{"compound": "*NH3 + *I → *NH2 + *HI step over N-terminated ε-phase TaN(10-11)", "method": "rev-vdW-DF2", "nitrogen-hydrogen distance in the activated complex (bond being broken) [Å]": 1.67, "H-I bond length in the transition state (forming bond) [Å]": 1.77, "absolute value of the transition-state imaginary frequency, frozen slab [cm-1]": 528, "q_Bader(ads) at the TS [e]": -0.56, "ΔE_ZPE‡ for the forward reaction [eV]": -0.21}
{"compound": "Mo(C6H6)(NH3)* dissociation to Mo(C6H6)(NH2)* and H* on the Mo/N termination of β-Mo2N(001)", "method": "rev-vdW-DF2", "nitrogen-hydrogen distance in the activated complex (bond being broken) [Å]": 1.36, "absolute value of the transition-state imaginary frequency, frozen slab [cm-1]": 1165, "q_Bader(ads) at the TS [e]": -0.93, "ΔE_ZPE‡ for the forward reaction [eV]": -0.18}
{"compound": "surface reaction CNH_ads → CN_ads + H_ads on HfN(100), Hf/N termination", "method": "rev-vdW-DF2", "nitrogen-hydrogen distance in the activated complex (bond being broken) [Å]": 1.35, "absolute value of the transition-state imaginary frequency, frozen slab [cm-1]": 1009, "q_Bader(ads) at the TS [e]": -1.00, "ΔE_ZPE‡ for the forward reaction [eV]": -0.18}
{"compound": "NH3(ads) → NH2(ads) + H(ads) on Mo(110) at an O precoverage of 10.7 nm⁻²", "system": "in-plane cell area 1.12 nm²", "method": "rev-vdW-DF2", "remark": "the layer has a lower arrangement that the search missed; the barrier may be too high, as the path starts above the reactants' lowest state", "nitrogen-hydrogen distance in the activated complex (bond being broken) [Å]": 1.40, "absolute value of the transition-state imaginary frequency, frozen slab [cm-1]": 1283, "q_Bader(ads) at the TS [e]": -0.20, "ΔE_ZPE‡ for the forward reaction [eV]": -0.16}
{"compound": "CH3NH2* -> CH3NH* + H* on IrSi(011) with Si termination, in the b < a < c setting", "method": "rev-vdW-DF2", "nitrogen-hydrogen distance in the activated complex (bond being broken) [Å]": 1.45, "absolute value of the transition-state imaginary frequency, frozen slab [cm-1]": 1143, "q_Bader(ads) at the TS [e]": -0.34, "ΔE_ZPE‡ for the forward reaction [eV]": -0.22}
{"compound": "surface reaction NH2CH2CH2NH2_ads → NH2CH2CH2NH_ads + H_ads on NiAl(110), Al/Ni termination", "method": "rev-vdW-DF2", "nitrogen-hydrogen distance in the activated complex (bond being broken) [Å]": 1.61, "absolute value of the transition-state imaginary frequency, frozen slab [cm-1]": 483, "q_Bader(ads) at the TS [e]": -0.64, "ΔE_ZPE‡ for the forward reaction [eV]": -0.23}
{"compound": "reaction NH3* → NH2* + H* on Ru(0001) precovered with 1.9 chd per nm²", "system": "1.59 nm² cell, chd: 1,3-cyclohexadiene", "method": "rev-vdW-DF2", "nitrogen-hydrogen distance in the activated complex (bond being broken) [Å]": 1.55, "absolute value of the transition-state imaginary frequency, frozen slab [cm-1]": 1124, "q_Bader(ads) at the TS [e]": -0.29, "ΔE_ZPE‡ for the forward reaction [eV]": -0.25}
{"compound": "the reaction NH* → H* + N* on Si-terminated Mo5Si3(110)", "method": "rev-vdW-DF2", "nitrogen-hydrogen distance in the activated complex (bond being broken) [Å]": 1.52, "absolute value of the transition-state imaginary frequency, frozen slab [cm-1]": 1254, "q_Bader(ads) at the TS [e]": -1.47, "ΔE_ZPE‡ for the forward reaction [eV]": -0.17}
{"compound": "adsorbate reaction NH* + O* ⟶ OH* + N* on the (211) surface of iridium", "method": "rev-vdW-DF2", "nitrogen-hydrogen distance in the activated complex (bond being broken) [Å]": 1.29, "H-O bond length in the transition state (forming bond) [Å]": 1.21, "absolute value of the transition-state imaginary frequency, frozen slab [cm-1]": 1183, "q_Bader(ads) at the TS [e]": -1.21, "ΔE_ZPE‡ for the forward reaction [eV]": -0.09}
{"compound": "rearrangement of Ti(NH3)Br4* into Ti(HBr)(NH2)Br3* on the N/Ti termination of TiN(100)", "method": "rev-vdW-DF2", "remark": "further bonds break past the saddle", "nitrogen-hydrogen distance in the activated complex (bond being broken) [Å]": 1.58, "Br-H bond length in the transition state (forming bond) [Å]": 1.57, "absolute value of the transition-state imaginary frequency, frozen slab [cm-1]": 181, "q_Bader(ads) at the TS [e]": -0.76, "ΔE_ZPE‡ for the forward reaction [eV]": -0.17}
{"compound": "the reaction NH3* + O* → NH2* + OH* on Rh(111) precovered with 9.9 O per nm²", "system": "1.01 nm² cell", "method": "rev-vdW-DF2", "remark": "the layer rearranges into a higher form than its reference, and a lower one may exist; the search may have missed a lower arrangement of the layer", "nitrogen-hydrogen distance in the activated complex (bond being broken) [Å]": 2.04, "H-O bond length in the transition state (forming bond) [Å]": 0.99, "absolute value of the transition-state imaginary frequency, frozen slab [cm-1]": 204, "q_Bader(ads) at the TS [e]": -0.57, "ΔE_ZPE‡ for the forward reaction [eV]": -0.11}
{"compound": "surface reaction CH3NH_ads → CH3N_ads + H_ads on CoSi2(110), Co/Si termination", "method": "rev-vdW-DF2", "nitrogen-hydrogen distance in the activated complex (bond being broken) [Å]": 1.45, "absolute value of the transition-state imaginary frequency, frozen slab [cm-1]": 1410, "q_Bader(ads) at the TS [e]": -1.16, "ΔE_ZPE‡ for the forward reaction [eV]": -0.21}
{"compound": "the reaction NH2* + O* → NH* + OH* on W(110)", "method": "rev-vdW-DF2", "nitrogen-hydrogen distance in the activated complex (bond being broken) [Å]": 1.40, "H-O bond length in the transition state (forming bond) [Å]": 1.20, "absolute value of the transition-state imaginary frequency, frozen slab [cm-1]": 1403, "q_Bader(ads) at the TS [e]": -1.62, "ΔE_ZPE‡ for the forward reaction [eV]": -0.17}
{"compound": "surface reaction CH3NHCH2CH_ads → CH3NCH2CH_ads + H_ads on NiSi(111), Ni/Si termination", "method": "rev-vdW-DF2", "remark": "the surface itself rearranges; the barrier may be far too high, as the path may not begin at the reactant's lowest pose", "nitrogen-hydrogen distance in the activated complex (bond being broken) [Å]": 1.52, "absolute value of the transition-state imaginary frequency, frozen slab [cm-1]": 1133, "q_Bader(ads) at the TS [e]": -1.69, "ΔE_ZPE‡ for the forward reaction [eV]": -0.24}
{"compound": "the reaction CNH2* → CNH* + H* on Ni-terminated δ-Ni2Si(100) (axes b < a < c)", "method": "rev-vdW-DF2", "nitrogen-hydrogen distance in the activated complex (bond being broken) [Å]": 1.34, "absolute value of the transition-state imaginary frequency, frozen slab [cm-1]": 1062, "q_Bader(ads) at the TS [e]": -0.11, "ΔE_ZPE‡ for the forward reaction [eV]": -0.25}
{"compound": "the reaction CH2NH* → CH2N* + H* on Si-terminated NiSi2(111)", "method": "rev-vdW-DF2", "nitrogen-hydrogen distance in the activated complex (bond being broken) [Å]": 1.55, "absolute value of the transition-state imaginary frequency, frozen slab [cm-1]": 1207, "q_Bader(ads) at the TS [e]": -1.70, "ΔE_ZPE‡ for the forward reaction [eV]": -0.17}
{"compound": "surface reaction NH2* + O* → NH* + OH* on the Al-terminated RuAl(100) surface", "method": "rev-vdW-DF2", "nitrogen-hydrogen distance in the activated complex (bond being broken) [Å]": 3.86, "H-O bond length in the transition state (forming bond) [Å]": 0.97, "absolute value of the transition-state imaginary frequency, frozen slab [cm-1]": 308, "q_Bader(ads) at the TS [e]": -2.37, "ΔE_ZPE‡ for the forward reaction [eV]": -0.07}
{"compound": "the reaction NHN* → N2* + H* on Ni(111)", "method": "rev-vdW-DF2", "nitrogen-hydrogen distance in the activated complex (bond being broken) [Å]": 1.32, "absolute value of the transition-state imaginary frequency, frozen slab [cm-1]": 1189, "q_Bader(ads) at the TS [e]": -0.57, "ΔE_ZPE‡ for the forward reaction [eV]": -0.19}
{"compound": "NH* + O* → OH* + N* on an Al-terminated Al3Ti(110) slab", "method": "rev-vdW-DF2", "nitrogen-hydrogen distance in the activated complex (bond being broken) [Å]": 1.51, "H-O bond length in the transition state (forming bond) [Å]": 1.12, "absolute value of the transition-state imaginary frequency, frozen slab [cm-1]": 562, "q_Bader(ads) at the TS [e]": -3.06, "ΔE_ZPE‡ for the forward reaction [eV]": -0.11}